Simulation summary

| formula | symmetry | functional | quadrupole coupling size (Ni) [MHz] | highest NQR line (Ni) [MHz] | field gradient Vzz (W) [×10²¹ V/m²] | field gradient's asymmetry (W) |
|---|---|---|---|---|---|---|
| monoclinic NaDyNiWO6 | P21, #4 | r²SCAN+U | 4.10 | 2.18 | 6.48 | 0.74 |